| Compound | Symmetry | Theory | Remark | Mixing energy relative to Hf<sub>3</sub>Nb<sub>5</sub>N<sub>8</sub> and Hf<sub>3</sub>Nb<sub>5</sub>C<sub>8</sub> in the Amm2 structure [meV/atom] |
|---|---|---|---|---|
| Hf<sub>3</sub>Nb<sub>5</sub>C<sub>7</sub>N | Amm2, #38 | PET-MAD-S 1.6 (machine-learned potential) | doubtful: the cell and its end members may not have kept one structure | -27.16 |